DFT results

Q: What does PBE+U give for Pd(100)|NiO|NiO|MgO at +1.4% strain?
A: The work function Φ is 3.51 eV, the energy of ordering is 82.3 meV and the work of separation W_sep is 0.836 J m-2.